Simulation summary

Q: What does DFT (r2SCAN) give for Mo15Os (space group Pm-3m)?
A: The ΔEf is 0.03 eV/atom.

Q: What does r2SCAN+rVV10 give for Ir2TaTe2 (space group No. 55)?
A: The ΔEf is -0.41 eV/atom.